Computed values

Crystal	Symmetry	System	Theory	Remark	Result
CuAu-type GaInAs₂	-	p-type transport	r²SCAN + SOC	The undoped crystal's own electrons and holes change the coefficient by 10 μV/K or more up to 10¹⁸ per cm³ at 600 K and up to 10¹⁹ at 900 K, and the second set's often at heavier doping and lower temperature too. Those values, of which some even have their sign reversed, hang on the gap, and on giving electrons and holes the same relaxation time. r2SCAN usually makes a gap too narrow. HSE06 gives these bands a gap of 0.59 eV	thermopower S with 1e+18 carriers/cm³ at 300 K 379 uV/K; thermopower S with 1e+19 carriers/cm³ at 300 K 222 uV/K; thermopower S with 1e+20 carriers/cm³ at 300 K 101 uV/K; thermopower S with 1e+21 carriers/cm³ at 300 K 38 uV/K
Ba5P2O2	Ima2	holes	HSE06 + SOC	-	thermopower S with 1e+18 carriers/cm³ at 300 K 640 uV/K; thermopower S with 1e+19 carriers/cm³ at 300 K 441 uV/K; thermopower S with 1e+20 carriers/cm³ at 300 K 244 uV/K; thermopower S with 1e+21 carriers/cm³ at 300 K 61 uV/K
Ba2Pd(PO4)2	C2/m	holes	HSE06 + SOC	-	thermopower S with 1e+18 carriers/cm³ at 300 K 751 uV/K; thermopower S with 1e+19 carriers/cm³ at 300 K 552 uV/K; thermopower S with 1e+20 carriers/cm³ at 300 K 353 uV/K; thermopower S with 1e+21 carriers/cm³ at 300 K 147 uV/K
cubic SrF₂	Fm3̄m, No. 225	conduction-band electrons	HSE06 + SOC	-	thermopower S with 1e+18 carriers/cm³ at 300 K -409 uV/K; thermopower S with 1e+19 carriers/cm³ at 300 K -218 uV/K; thermopower S with 1e+20 carriers/cm³ at 300 K -71 uV/K